Relaxed structures from a DFT study of Al on Sn's site in free-standing monolayer SnSe (puckered)

They can include metastable forms and reference structures, such as a clean host or a free molecule. Learned potentials proposed many of the starting structures, and made any amorphous part.

A slab (AlSe50Sn49, charge +2, net moment 1 μB), relaxed in r2SCAN+rVV10:
100
Lattice="20.8404 0 0 0 22.4615 0 0 0 19" pbc="T T F"
Se 2.114 2.641 7.837
Sn 4.27 4.59 7.997
Sn 20.794 22.4 7.959
Sn 0.004 17.962 8.125
Sn 4.182 17.978 8.133
Sn 8.315 0.041 8.216
Sn 12.497 0.016 8.208
Sn 16.658 0.027 8.179
Sn 4.132 0.11 8.17
Sn 8.398 4.523 8.155
Sn 12.513 4.503 8.202
Sn 16.652 4.572 8.191
Sn 0.038 9.012 8.175
Sn 4.173 9.003 8.182
Sn 8.378 9.049 8.158
Sn 12.496 9.043 8.21
Sn 16.682 9.012 8.249
Sn 0.014 13.493 8.163
Sn 4.18 13.495 8.152
Sn 8.323 13.508 8.2
Sn 12.54 13.495 8.238
Sn 16.704 13.501 8.191
Sn 8.35 17.993 8.231
Sn 12.504 18.014 8.23
Sn 16.664 17.989 8.184
Se 6.281 2.667 8.339
Sn 0.048 4.5 8.272
Se 2.1 20.634 8.322
Se 10.439 2.619 8.428
Se 14.611 2.651 8.446
Se 18.742 2.696 8.364
Se 2.076 7.088 8.406
Se 10.441 7.148 8.44
Se 18.815 7.099 8.421
Se 6.3 7.169 8.357
Se 14.582 7.174 8.443
Se 2.105 11.626 8.4
Se 6.25 11.599 8.419
Se 18.756 11.619 8.44
Se 10.445 11.659 8.44
Se 2.095 16.098 8.372
Se 6.281 16.117 8.414
Se 18.758 16.106 8.398
Se 14.593 20.595 8.422
Se 18.743 20.58 8.382
Se 14.65 11.564 8.457
Se 10.427 16.098 8.469
Se 14.577 16.134 8.471
Se 10.404 20.624 8.459
Se 6.178 20.685 8.514
Al 1.851 2.169 10.171
Se 0.103 0.531 10.618
Se 4.278 4.886 10.689
Se 16.708 0.395 10.844
Se 3.797 0.854 10.809
Se 8.349 4.871 10.832
Se 0.041 9.408 10.848
Se 8.34 9.383 10.841
Se 0.015 13.858 10.847
Se 4.178 13.875 10.837
Se 0.026 18.369 10.801
Se 4.148 18.354 10.813
Se 8.271 0.441 10.874
Se 12.516 0.39 10.884
Se 0.658 4.161 10.94
Se 12.492 4.872 10.874
Se 16.666 4.979 10.875
Se 4.155 9.321 10.863
Se 12.499 9.411 10.901
Se 12.556 13.823 10.93
Se 8.328 13.861 10.889
Se 16.689 13.89 10.871
Se 8.312 18.389 10.917
Se 12.493 18.398 10.905
Se 16.701 18.377 10.869
Sn 18.786 2.316 11.039
Sn 6.199 2.424 11.04
Sn 6.3 6.788 11.038
Se 16.789 9.261 10.964
Sn 2.1 15.754 11.049
Sn 2.074 20.263 11.013
Sn 14.599 2.25 11.124
Sn 10.394 2.258 11.119
Sn 2.182 6.597 11.066
Sn 10.419 6.748 11.114
Sn 14.516 6.777 11.123
Sn 18.558 6.996 11.084
Sn 6.234 11.22 11.09
Sn 2.116 11.263 11.077
Sn 10.387 11.278 11.113
Sn 14.543 11.275 11.114
Sn 18.844 11.276 11.115
Sn 10.427 15.709 11.132
Sn 6.241 15.754 11.086
Sn 14.618 15.756 11.138
Sn 18.778 15.753 11.073
Sn 18.76 20.226 11.062
Sn 10.415 20.285 11.137
Sn 14.592 20.267 11.105
Sn 6.237 20.213 11.163

A slab (AlSe50Sn49, charge +1), relaxed in r2SCAN+rVV10:
100
Lattice="20.8404 0 0 0 22.4615 0 0 0 19" pbc="T T F"
Se 2.041 2.631 7.785
Sn 20.734 4.58 7.953
Sn 4.221 22.387 7.95
Sn 0.034 0.084 8.138
Sn 16.608 4.516 8.105
Sn 8.365 4.565 8.147
Sn 8.359 0.01 8.158
Sn 12.515 0 8.198
Sn 16.697 0.016 8.197
Sn 4.128 4.497 8.168
Sn 12.503 4.492 8.161
Sn 4.135 9.013 8.177
Sn 8.329 9.005 8.235
Sn 12.515 9.048 8.204
Sn 20.837 9.013 8.172
Sn 16.633 9.053 8.159
Sn 4.158 13.495 8.216
Sn 8.307 13.506 8.247
Sn 20.831 13.499 8.206
Sn 4.166 17.95 8.173
Sn 8.345 17.982 8.234
Sn 20.831 17.971 8.194
Se 6.279 2.699 8.342
Se 18.725 2.679 8.329
Sn 12.469 13.498 8.297
Sn 16.687 13.516 8.253
Sn 12.506 18.008 8.274
Sn 16.662 17.986 8.287
Se 2.077 20.632 8.346
Se 14.574 2.615 8.424
Se 10.404 2.656 8.44
Se 2.089 7.111 8.4
Se 6.187 7.101 8.438
Se 14.57 7.166 8.448
Se 18.711 7.179 8.357
Se 6.269 20.58 8.416
Se 10.438 7.185 8.458
Se 2.066 11.635 8.462
Se 6.259 11.629 8.496
Se 10.358 11.575 8.512
Se 18.756 11.617 8.483
Se 14.568 11.673 8.504
Se 2.078 16.099 8.467
Se 6.253 16.109 8.49
Se 18.732 16.123 8.508
Se 10.42 20.591 8.476
Se 14.607 20.622 8.51
Se 18.825 20.663 8.549
Se 10.434 16.138 8.552
Se 14.577 16.1 8.55
Al 2.318 2.185 10.113
Se 4.063 0.552 10.594
Se 20.741 4.883 10.642
Se 8.304 0.412 10.815
Se 16.748 0.453 10.846
Se 0.375 0.87 10.768
Se 3.528 4.184 10.849
Se 12.525 4.872 10.83
Se 16.662 4.875 10.78
Se 8.352 4.976 10.831
Se 0.011 9.32 10.85
Se 4.13 9.401 10.846
Se 16.675 9.374 10.839
Se 4.144 18.388 10.833
Se 12.497 0.404 10.865
Se 8.224 9.255 10.945
Se 12.516 9.41 10.893
Se 4.16 13.853 10.888
Se 8.324 13.892 10.917
Se 16.681 13.869 10.932
Se 20.833 13.874 10.879
Se 0.031 18.371 10.858
Se 8.305 18.396 10.906
Se 12.519 18.413 10.938
Sn 6.228 2.327 11.006
Sn 18.817 2.427 11.018
Sn 1.994 6.59 11.043
Sn 18.715 6.775 11.024
Se 12.45 13.821 10.981
Se 16.695 18.397 10.961
Sn 2.099 20.278 11.036
Sn 10.413 2.255 11.107
Sn 14.623 2.261 11.104
Sn 14.596 6.742 11.108
Sn 10.502 6.764 11.123
Sn 6.463 6.985 11.088
Sn 2.053 11.244 11.132
Sn 18.78 11.205 11.144
Sn 2.074 15.737 11.142
Sn 6.246 20.238 11.092
Sn 6.166 11.257 11.162
Sn 10.472 11.258 11.16
Sn 14.631 11.258 11.168
Sn 6.231 15.741 11.162
Sn 10.39 15.747 11.215
Sn 14.583 15.702 11.209
Sn 18.773 15.742 11.178
Sn 18.775 20.215 11.193
Sn 10.417 20.273 11.154
Sn 14.594 20.289 11.184

A slab (AlSe50Sn49, charge +1), relaxed in r2SCAN+rVV10:
100
Lattice="20.8404 0 0 0 22.4615 0 0 0 19" pbc="T T F"
Se 2.088 2.665 7.731
Sn 4.228 4.537 7.935
Sn 20.788 4.536 7.941
Sn 0.026 0.067 8.087
Sn 4.146 0.068 8.089
Sn 8.397 4.547 8.108
Sn 16.616 4.548 8.111
Sn 8.327 0.006 8.182
Sn 16.685 0.007 8.182
Sn 12.506 4.49 8.153
Sn 8.339 9.038 8.227
Sn 16.673 9.038 8.228
Sn 0.025 9.051 8.157
Sn 4.146 9.051 8.156
Sn 12.506 9.095 8.228
Sn 0 17.998 8.237
Sn 4.172 17.998 8.237
Sn 12.507 22.447 8.219
Se 6.315 2.695 8.296
Se 18.699 2.696 8.298
Se 2.086 7.158 8.349
Sn -0.001 13.539 8.251
Sn 4.173 13.539 8.251
Sn 8.306 13.555 8.306
Sn 16.706 13.555 8.306
Sn 8.35 18.006 8.324
Sn 12.507 18.032 8.33
Sn 16.663 18.006 8.323
Se 10.422 2.644 8.437
Se 14.59 2.644 8.438
Se 6.21 7.132 8.372
Se 18.803 7.131 8.376
Sn 12.506 13.502 8.378
Se 2.087 20.651 8.376
Se 10.444 7.218 8.455
Se 14.568 7.218 8.456
Se 10.38 11.628 8.549
Se 14.632 11.627 8.549
Se 2.086 11.673 8.48
Se 6.264 11.661 8.525
Se 18.748 11.662 8.526
Se 2.086 16.125 8.518
Se 10.415 20.597 8.524
Se 14.597 20.597 8.523
Se 6.2 20.656 8.522
Se 18.812 20.656 8.521
Se 6.267 16.138 8.553
Se 10.438 16.128 8.611
Se 14.575 16.129 8.611
Se 18.746 16.138 8.553
Al 2.087 2.579 10.132
Se 0.334 4.464 10.632
Se 3.849 4.473 10.626
Se 0.313 0.834 10.681
Se 3.859 0.838 10.684
Se 8.284 0.441 10.827
Se 16.728 0.441 10.827
Se 12.505 4.882 10.818
Se 8.352 4.965 10.79
Se 16.66 4.967 10.793
Se 0.035 9.384 10.835
Se 4.137 9.383 10.835
Se 12.506 0.421 10.882
Se 8.224 9.262 10.934
Se 16.788 9.262 10.936
Se 12.505 9.429 10.93
Se 0.004 13.884 10.926
Se 4.168 13.885 10.926
Se 0.038 18.421 10.895
Se 4.134 18.42 10.895
Sn 6.181 2.394 10.988
Sn 18.834 2.392 10.989
Sn 2.088 6.588 10.985
Sn 6.397 6.906 11.018
Sn 18.609 6.914 11.022
Se 8.325 13.902 10.984
Se 16.687 13.902 10.984
Se 8.3 18.427 10.992
Se 12.506 18.437 10.991
Se 16.714 18.428 10.992
Sn 10.393 2.262 11.112
Sn 14.62 2.262 11.113
Sn 10.469 6.765 11.114
Sn 14.541 6.765 11.115
Sn 2.086 11.269 11.145
Se 12.507 13.799 11.062
Sn 2.086 20.347 11.066
Sn 6.175 11.239 11.18
Sn 10.403 11.243 11.194
Sn 14.604 11.246 11.194
Sn 18.838 11.24 11.181
Sn 2.086 15.767 11.19
Sn 6.23 15.77 11.222
Sn 18.782 15.769 11.223
Sn 6.231 20.275 11.183
Sn 10.412 20.307 11.205
Sn 14.601 20.307 11.205
Sn 18.782 20.276 11.182
Sn 10.413 15.735 11.269
Sn 14.6 15.736 11.269

A slab (AlSe50Sn49, charge +1), relaxed in r2SCAN+rVV10:
100
Lattice="20.8404 0 0 0 22.4615 0 0 0 19" pbc="T T F"
Se 1.959 2.731 7.77
Sn 20.595 4.713 7.782
Sn 16.536 4.599 8.114
Sn 16.711 0.015 8.199
Sn 0.054 0.148 8.187
Sn 4.158 4.426 8.213
Sn 8.334 4.508 8.229
Sn 12.468 4.494 8.169
Sn 0.043 9.015 8.191
Sn 4.171 9.021 8.177
Sn 12.435 9.116 8.215
Sn 16.571 9.129 8.195
Sn 0.016 13.508 8.235
Sn 20.835 17.99 8.245
Sn 4.249 22.425 8.228
Sn 8.405 22.409 8.201
Sn 12.534 22.443 8.235
Se 18.658 2.778 8.319
Sn 8.305 9.01 8.253
Sn 4.161 13.535 8.251
Sn 12.442 13.549 8.332
Sn 16.723 13.482 8.258
Sn 8.263 13.59 8.283
Sn 4.128 18.04 8.267
Sn 8.343 18.005 8.299
Sn 12.561 17.952 8.266
Sn 16.695 17.974 8.307
Se 14.567 2.651 8.448
Se 2.154 7.096 8.398
Se 18.755 7.182 8.362
Se 6.342 20.502 8.447
Se 6.291 2.605 8.47
Se 10.406 2.641 8.486
Se 6.203 7.101 8.461
Se 10.409 7.198 8.481
Se 14.501 7.259 8.46
Se 14.637 11.601 8.482
Se 18.809 11.587 8.504
Se 2.092 11.653 8.488
Se 6.258 11.669 8.537
Se 10.315 11.668 8.52
Se 10.529 16.044 8.519
Se 2.081 16.125 8.531
Se 18.755 16.112 8.53
Se 6.207 16.191 8.545
Se 10.484 20.545 8.517
Se 14.638 20.62 8.529
Se 2.048 20.686 8.453
Se 14.643 16.06 8.56
Se 18.845 20.696 8.591
Al 1.58 2.956 10.105
Se 0.02 4.811 10.503
Se 16.738 0.484 10.846
Se 0.341 0.999 10.804
Se 12.494 4.885 10.834
Se 16.595 5.015 10.789
Se 4.275 0.242 10.883
Se 8.395 0.34 10.865
Se 12.532 0.412 10.9
Se 3.564 4.108 10.889
Se 8.353 4.986 10.9
Se 0.068 9.317 10.867
Se 16.744 9.298 10.89
Se 4.142 9.408 10.853
Se 12.45 9.501 10.905
Se 16.723 13.83 10.935
Se 0.007 13.869 10.912
Se 4.158 13.88 10.925
Se 12.592 18.362 10.932
Se 20.835 18.352 10.91
Se 4.091 18.494 10.934
Sn 18.72 2.478 11.023
Sn 2.089 6.584 11.031
Sn 18.517 7.023 11.025
Se 8.217 9.279 10.967
Se 12.541 13.732 11.016
Se 8.289 13.99 10.956
Se 8.436 18.26 10.958
Se 16.713 18.389 10.982
Sn 6.245 2.15 11.14
Sn 14.601 2.291 11.127
Sn 10.467 6.775 11.148
Sn 14.49 6.813 11.12
Sn 6.472 7.005 11.115
Sn 14.491 11.403 11.149
Sn 2.034 20.325 11.133
Sn 6.111 20.451 11.15
Sn 10.435 2.241 11.155
Sn 18.824 11.191 11.164
Sn 2.079 11.265 11.156
Sn 6.162 11.275 11.193
Sn 10.413 11.345 11.171
Sn 2.064 15.748 11.199
Sn 14.62 15.656 11.223
Sn 18.788 15.741 11.201
Sn 6.193 15.813 11.216
Sn 10.298 15.916 11.196
Sn 10.453 20.178 11.196
Sn 18.773 20.216 11.23
Sn 14.618 20.268 11.201

A slab (AlSe50Sn49, net moment 1 μB), relaxed in r2SCAN+rVV10:
100
Lattice="20.8404 0 0 0 22.4615 0 0 0 19" pbc="T T F"
Se 2.078 2.639 7.823
Sn 8.399 9.117 7.849
Sn 4.206 22.421 7.824
Sn 8.314 4.468 7.896
Sn 16.634 4.519 7.943
Sn 20.816 4.52 7.855
Se 6.338 7.285 7.88
Sn 4.136 8.997 7.912
Sn 12.495 9.004 7.919
Sn 16.648 9.058 7.945
Sn 8.339 0.03 8.008
Sn 12.515 0.024 8.004
Sn 16.699 0.046 8.024
Sn 0.059 0.15 7.994
Sn 12.483 4.52 7.951
Sn 0.07 8.929 8.042
Sn 0.001 13.495 8.003
Sn 4.162 13.511 7.968
Sn 8.346 13.533 7.961
Sn 16.706 13.489 8.017
Sn 12.527 13.574 8.015
Sn 4.158 17.978 7.973
Sn 8.352 18.006 8.002
Sn 12.545 18.029 8.045
Sn 20.827 18.002 7.998
Se 10.418 7.148 8.138
Sn 16.714 18.048 8.072
Se 10.405 2.632 8.213
Se 14.571 2.647 8.227
Se 18.732 2.653 8.201
Se 14.577 7.147 8.196
Se 18.719 7.19 8.185
Se 2.078 11.65 8.234
Se 18.786 11.586 8.249
Se 6.255 11.652 8.182
Se 10.458 11.709 8.23
Se 14.584 11.674 8.242
Se 2.066 16.129 8.248
Se 6.254 16.141 8.242
Se 2.069 20.645 8.191
Se 6.266 20.586 8.227
Se 6.213 2.646 8.281
Se 18.748 16.142 8.297
Se 10.447 16.16 8.278
Se 14.646 16.173 8.3
Se 10.417 20.62 8.261
Se 14.601 20.635 8.302
Se 18.817 20.702 8.338
Se 2.147 7.005 8.356
Sn 4.243 4.624 8.647
Al 2.245 2.059 10.127
Se 4.067 0.458 10.488
Se 8.274 4.949 10.538
Se 20.672 4.887 10.537
Sn 6.032 6.57 10.453
Se 8.318 9.351 10.536
Se 12.459 4.915 10.608
Se 16.638 4.9 10.608
Se 4.207 9.367 10.578
Se 12.483 9.381 10.591
Se 16.648 9.394 10.617
Se 4.172 13.875 10.636
Se 8.341 13.892 10.631
Se 4.152 18.375 10.636
Se 8.326 0.381 10.673
Se 12.483 0.434 10.667
Se 16.693 0.459 10.678
Se 0.279 0.754 10.669
Se 0.038 9.331 10.695
Se 0.003 13.864 10.672
Se 12.527 13.909 10.689
Se 16.694 13.856 10.687
Se 0.014 18.381 10.661
Se 8.327 18.389 10.675
Se 12.526 18.398 10.71
Se 16.715 18.437 10.749
Sn 10.356 6.809 10.809
Sn 6.252 11.223 10.847
Sn 6.225 2.25 10.935
Sn 10.396 2.284 10.884
Sn 14.586 2.301 10.9
Sn 18.77 2.408 10.883
Sn 14.532 6.774 10.862
Sn 18.68 6.802 10.85
Sn 2.13 11.208 10.893
Sn 10.375 11.221 10.879
Sn 18.778 11.209 10.912
Sn 14.562 11.253 10.898
Sn 2.086 15.734 10.914
Sn 6.252 15.736 10.906
Sn 10.425 15.751 10.937
Sn 6.255 20.219 10.894
Sn 2.098 20.261 10.869
Sn 10.427 20.261 10.933
Sn 1.98 6.483 11.022
Sn 14.619 15.742 10.958
Sn 18.775 15.725 10.956
Sn 14.602 20.289 10.968
Sn 18.787 20.257 10.976
Se 3.299 3.936 11.177

A slab (AlSe50Sn49, net moment 1 μB), relaxed in r2SCAN+rVV10:
100
Lattice="20.8404 0 0 0 22.4615 0 0 0 19" pbc="T T F"
Sn 20.706 4.602 7.757
Se 1.993 2.692 7.881
Sn 8.384 9.125 7.927
Sn 8.316 4.402 8.018
Sn 12.463 4.523 8.033
Sn 16.571 4.595 8.012
Se 6.35 7.271 7.951
Sn 4.155 8.971 7.982
Sn 12.431 9.074 7.999
Sn 16.7 0.021 8.087
Sn 0.056 0.196 8.116
Sn 0.133 8.887 8.143
Sn 16.613 9.111 8.06
Sn 16.762 13.424 8.096
Sn 0.037 13.482 8.105
Sn 4.161 13.537 8.069
Sn 8.295 13.591 8.055
Sn 12.498 13.599 8.125
Sn 12.608 17.941 8.105
Sn 8.351 18.01 8.138
Sn 20.836 18.011 8.121
Sn 4.122 18.057 8.137
Sn 8.403 22.396 8.121
Sn 12.542 22.44 8.104
Se 10.4 7.167 8.227
Sn 16.749 18.009 8.16
Sn 4.239 22.447 8.169
Se 10.424 2.61 8.317
Se 14.566 2.679 8.319
Se 18.655 2.732 8.252
Se 14.517 7.239 8.279
Se 18.782 7.162 8.267
Se 18.858 11.528 8.345
Se 2.11 11.649 8.335
Se 14.67 11.577 8.3
Se 6.245 11.675 8.281
Se 10.402 11.771 8.314
Se 10.547 16.043 8.314
Se 6.347 20.492 8.332
Se 2.223 6.941 8.442
Se 2.071 16.145 8.379
Se 14.716 16.096 8.379
Se 18.784 16.12 8.391
Se 6.207 16.21 8.365
Se 10.497 20.544 8.373
Se 14.627 20.603 8.393
Se 2.042 20.706 8.382
Se 18.821 20.71 8.446
Se 6.278 2.526 8.459
Sn 4.294 4.495 8.722
Al 1.469 2.83 10.189
Se 20.798 4.761 10.486
Sn 6.027 6.523 10.509
Se 8.286 4.952 10.645
Se 8.297 9.366 10.614
Se 16.661 0.461 10.739
Se 12.429 4.933 10.686
Se 16.567 5.031 10.678
Se 4.225 9.348 10.655
Se 12.424 9.475 10.673
Se 4.171 13.892 10.74
Se 8.296 13.962 10.728
Se 4.316 0.179 10.832
Se 8.442 0.282 10.791
Se 12.519 0.427 10.765
Se 0.192 0.878 10.779
Se 0.11 9.299 10.793
Se 16.74 9.303 10.753
Se 0.028 13.841 10.778
Se 12.611 13.794 10.799
Se 16.755 13.79 10.761
Se 8.462 18.234 10.792
Se 12.606 18.301 10.773
Se 16.733 18.401 10.839
Se 20.826 18.365 10.786
Se 4.096 18.46 10.809
Sn 10.318 6.829 10.898
Sn 14.433 6.845 10.944
Sn 18.5 7.012 10.918
Sn 6.236 11.226 10.94
Sn 10.428 2.253 10.991
Sn 14.558 2.315 10.989
Sn 18.631 2.437 10.95
Sn 2.167 11.202 10.992
Sn 18.851 11.175 11.01
Sn 10.304 11.281 10.966
Sn 14.454 11.374 10.956
Sn 2.083 15.734 11.038
Sn 14.666 15.661 11.041
Sn 6.216 15.793 11.028
Sn 10.351 15.847 10.987
Sn 10.475 20.126 11.045
Sn 2.034 20.296 11.046
Sn 6.134 20.388 11.032
Sn 6.299 2.067 11.122
Sn 2.104 6.405 11.093
Sn 18.798 15.698 11.051
Sn 14.621 20.229 11.058
Sn 18.775 20.244 11.08
Se 3.362 3.808 11.243

A slab (AlSe50Sn49, net moment 1 μB), relaxed in r2SCAN+rVV10:
100
Lattice="20.8404 0 0 0 22.4615 0 0 0 19" pbc="T T F"
Sn 0.008 0.023 7.978
Sn 4.163 0.022 7.978
Sn 8.335 0.028 8.037
Sn 16.676 0.03 8.039
Se 2.085 2.679 7.99
Sn 4.194 4.545 7.953
Sn 8.35 4.523 8.014
Sn 16.66 4.524 8.011
Sn 20.818 4.547 7.95
Sn 12.505 0.021 8.053
Sn 12.504 4.523 8.051
Sn 0.001 9.024 8.054
Sn 4.167 9.024 8.053
Sn 8.336 9.023 8.089
Sn 12.504 9.023 8.093
Sn 16.672 9.024 8.089
Sn 4.174 13.507 8.092
Sn 8.344 13.513 8.117
Sn 12.504 13.517 8.139
Sn 16.665 13.513 8.117
Sn 20.835 13.507 8.092
Sn 4.173 17.978 8.057
Sn 8.335 18.007 8.105
Sn 12.505 18.017 8.117
Sn 16.674 18.008 8.105
Sn 20.836 17.979 8.057
Se 6.26 2.661 8.229
Se 18.749 2.663 8.225
Se 10.423 2.653 8.293
Se 14.585 2.653 8.292
Se 2.083 7.152 8.277
Se 6.249 7.155 8.299
Se 10.42 7.155 8.324
Se 14.588 7.156 8.323
Se 18.759 7.155 8.296
Se 2.084 11.647 8.338
Se 2.084 16.12 8.331
Se 2.084 20.616 8.257
Se 6.236 20.634 8.308
Se 10.417 20.622 8.33
Se 14.594 20.624 8.331
Se 18.774 20.635 8.308
Se 6.263 11.646 8.354
Se 10.429 11.646 8.381
Se 14.58 11.645 8.38
Se 18.746 11.646 8.354
Se 6.263 16.126 8.355
Se 18.746 16.127 8.355
Se 10.418 16.152 8.388
Se 14.592 16.152 8.388
Al 2.086 2.172 10.372
Se 0.163 0.593 10.621
Se 4.007 0.589 10.622
Se 0.062 4.786 10.634
Se 4.104 4.787 10.636
Se 8.3 0.43 10.693
Se 12.505 0.419 10.715
Se 16.713 0.434 10.694
Se 8.314 4.882 10.684
Se 12.505 4.892 10.718
Se 16.694 4.881 10.682
Se 0.005 9.374 10.725
Se 4.163 9.375 10.724
Se 0.011 18.393 10.715
Se 4.157 18.392 10.715
Se 8.324 9.367 10.76
Se 12.504 9.367 10.767
Se 16.684 9.366 10.76
Se 0.001 13.886 10.758
Se 4.166 13.886 10.758
Se 8.337 13.891 10.785
Se 12.505 13.9 10.807
Se 16.672 13.89 10.785
Se 8.306 18.426 10.77
Se 12.506 18.422 10.779
Se 16.704 18.428 10.77
Sn 6.201 2.337 10.905
Sn 18.813 2.342 10.902
Sn 2.082 6.687 10.933
Sn 18.824 6.692 10.949
Sn 2.085 20.272 10.936
Sn 10.399 2.274 10.961
Sn 14.61 2.276 10.96
Sn 6.182 6.69 10.951
Sn 10.407 6.746 10.983
Sn 14.602 6.747 10.982
Sn 2.084 11.238 11
Sn 6.24 11.234 11.015
Sn 10.409 11.226 11.039
Sn 14.598 11.226 11.038
Sn 18.768 11.234 11.015
Sn 2.084 15.755 11.002
Sn 6.246 15.752 11.021
Sn 10.418 15.758 11.05
Sn 14.592 15.758 11.05
Sn 18.763 15.752 11.022
Sn 6.232 20.271 10.974
Sn 10.413 20.29 11.002
Sn 14.598 20.291 11.003
Sn 18.779 20.273 10.973

A slab (AlSe50Sn49, net moment 1 μB), relaxed in r2SCAN+rVV10:
100
Lattice="20.8404 0 0 0 22.4615 0 0 0 19" pbc="T T F"
Se 2.082 2.645 7.826
Sn 8.401 9.119 7.843
Sn 4.208 22.422 7.825
Sn 8.314 4.466 7.892
Sn 16.637 4.518 7.94
Sn 20.818 4.522 7.857
Se 6.34 7.29 7.873
Sn 4.138 9.002 7.905
Sn 12.497 9.002 7.915
Sn 16.65 9.058 7.942
Sn 8.34 0.03 8.009
Sn 12.515 0.025 8.003
Sn 16.702 0.048 8.023
Sn 0.063 0.156 7.996
Sn 12.485 4.523 7.951
Sn 0.07 8.93 8.038
Sn 0.002 13.495 7.999
Sn 4.164 13.513 7.965
Sn 8.348 13.535 7.958
Sn 16.707 13.488 8.014
Sn 12.528 13.576 8.012
Sn 4.16 17.981 7.972
Sn 8.352 18.008 8.001
Sn 12.547 18.029 8.043
Sn 20.83 18.005 7.995
Se 10.42 7.147 8.134
Sn 16.716 18.05 8.067
Se 10.405 2.634 8.213
Se 14.571 2.647 8.225
Se 18.736 2.652 8.201
Se 14.578 7.146 8.194
Se 18.718 7.191 8.184
Se 18.788 11.584 8.244
Se 2.078 11.652 8.231
Se 6.257 11.654 8.177
Se 10.46 11.711 8.227
Se 14.585 11.676 8.239
Se 2.067 16.131 8.243
Se 6.255 16.141 8.239
Se 2.072 20.646 8.192
Se 6.268 20.587 8.228
Se 6.215 2.639 8.279
Se 2.152 7.005 8.348
Se 18.75 16.145 8.291
Se 10.447 16.161 8.275
Se 14.648 16.172 8.295
Se 10.419 20.618 8.261
Se 14.601 20.638 8.299
Se 18.818 20.703 8.333
Sn 4.24 4.617 8.643
Al 2.249 2.064 10.129
Sn 6.032 6.578 10.447
Se 4.068 0.458 10.491
Se 20.676 4.891 10.539
Se 8.269 4.954 10.535
Se 8.32 9.354 10.531
Se 12.46 4.916 10.609
Se 16.638 4.898 10.605
Se 4.208 9.37 10.573
Se 12.484 9.381 10.586
Se 16.648 9.398 10.614
Se 4.173 13.875 10.634
Se 8.343 13.892 10.628
Se 4.154 18.374 10.636
Se 8.329 0.38 10.674
Se 12.483 0.436 10.666
Se 16.694 0.459 10.677
Se 0.281 0.754 10.67
Se 0.041 9.327 10.692
Se 0.004 13.866 10.668
Se 12.528 13.911 10.687
Se 16.697 13.855 10.683
Se 0.015 18.382 10.658
Se 8.327 18.389 10.675
Se 12.528 18.396 10.708
Se 16.716 18.438 10.745
Sn 10.355 6.813 10.806
Sn 18.68 6.801 10.849
Sn 6.254 11.226 10.842
Sn 6.228 2.247 10.934
Sn 10.399 2.287 10.883
Sn 14.589 2.303 10.899
Sn 18.773 2.406 10.882
Sn 14.534 6.775 10.86
Sn 2.131 11.21 10.89
Sn 10.377 11.221 10.875
Sn 18.779 11.209 10.907
Sn 14.561 11.254 10.895
Sn 2.088 15.736 10.91
Sn 6.253 15.736 10.904
Sn 10.426 15.752 10.934
Sn 6.255 20.219 10.894
Sn 2.098 20.261 10.871
Sn 10.429 20.259 10.932
Sn 1.979 6.5 11.013
Sn 14.62 15.742 10.953
Sn 18.777 15.726 10.951
Sn 14.603 20.289 10.965
Sn 18.789 20.259 10.971
Se 3.298 3.942 11.175

A slab (AlSe50Sn49, charge +1), relaxed in HSE06:
100
Lattice="20.9809 0 0 0 22.5508 0 0 0 19" pbc="T T F"
Se 2.067 2.649 7.822
Sn 20.878 4.607 8.012
Sn 4.25 22.493 7.99
Sn 8.417 0.028 8.208
Sn 12.602 0.017 8.239
Sn 16.812 0.028 8.242
Sn 0.044 0.096 8.182
Sn 4.141 4.507 8.243
Sn 12.587 4.519 8.204
Sn 16.722 4.548 8.158
Sn 8.418 4.602 8.21
Sn 0.006 9.058 8.219
Sn 4.174 9.058 8.236
Sn 12.605 9.092 8.233
Sn 16.752 9.096 8.186
Sn 0 13.563 8.239
Sn 4.2 18.035 8.212
Sn 0 18.061 8.231
Se 18.857 2.702 8.322
Se 18.846 7.217 8.335
Sn 8.398 9.058 8.27
Sn 4.191 13.562 8.255
Sn 8.369 13.568 8.273
Sn 12.573 13.572 8.303
Sn 16.811 13.582 8.271
Sn 8.405 18.069 8.261
Sn 12.595 18.094 8.297
Sn 16.784 18.074 8.306
Se 2.097 20.73 8.341
Se 14.676 2.637 8.408
Se 6.316 2.725 8.356
Se 10.472 2.68 8.431
Se 2.108 7.148 8.412
Se 6.254 7.161 8.448
Se 10.513 7.222 8.436
Se 14.675 7.201 8.422
Se 2.089 11.693 8.443
Se 2.099 16.178 8.445
Se 6.313 20.675 8.399
Se 10.49 20.688 8.446
Se 10.45 11.648 8.467
Se 6.303 11.687 8.472
Se 14.678 11.734 8.454
Se 18.894 11.675 8.453
Se 6.3 16.186 8.458
Se 10.507 16.214 8.503
Se 14.685 16.179 8.504
Se 18.869 16.204 8.469
Se 14.707 20.714 8.474
Se 18.956 20.756 8.536
Al 2.334 2.185 10.15
Se 4.087 0.559 10.636
Se 20.867 4.927 10.696
Se 0.386 0.887 10.81
Se 16.781 4.905 10.832
Se 8.36 0.425 10.866
Se 12.582 0.411 10.905
Se 16.857 0.461 10.891
Se 3.515 4.176 10.918
Se 12.614 4.902 10.872
Se 8.418 5.018 10.891
Se 0.016 9.373 10.895
Se 16.791 9.428 10.863
Se 4.167 9.456 10.902
Se 12.614 9.471 10.917
Se 0 13.945 10.91
Se 4.197 13.922 10.926
Se 16.802 13.943 10.948
Se 8.388 13.963 10.94
Se 0.036 18.458 10.896
Se 4.18 18.472 10.872
Se 8.369 18.475 10.933
Sn 6.261 2.338 11.015
Sn 18.936 2.439 11.008
Sn 18.837 6.828 11.005
Se 8.305 9.323 10.981
Se 12.545 13.892 10.988
Se 12.605 18.496 10.959
Se 16.807 18.473 10.98
Sn 2.123 20.367 11.03
Sn 10.487 2.275 11.095
Sn 14.72 2.28 11.085
Sn 1.998 6.617 11.05
Sn 10.58 6.807 11.102
Sn 14.697 6.78 11.082
Sn 6.55 7.068 11.099
Sn 2.074 11.306 11.112
Sn 6.22 11.317 11.138
Sn 10.577 11.341 11.115
Sn 14.738 11.327 11.118
Sn 18.909 11.264 11.114
Sn 2.095 15.813 11.118
Sn 6.282 15.818 11.13
Sn 18.909 15.825 11.138
Sn 6.303 20.322 11.075
Sn 10.496 20.366 11.122
Sn 14.693 20.38 11.146
Sn 10.468 15.824 11.165
Sn 14.696 15.782 11.161
Sn 18.893 20.296 11.178
